First-principles data

rhombohedral Al$_{3}$In$_{2}$P$_{3}$As$_{2}$ (space group R3m, #160), (0001) plane strained biaxially by +2.4%, remaining dimensions unchanged by DFT-PBEsol -> calculated bandgap energy 1.15 eV